Computed values

Formula; Symmetry; Theory; Electronic DOS in a window of about ±0.4 eV centered on the Fermi energy [states/eV per atom]; Total-energy difference E − E(ordered P63/mmc) [meV per atom]
VMoP₂; P3m1, #156; r2SCAN; 0.495; 52.86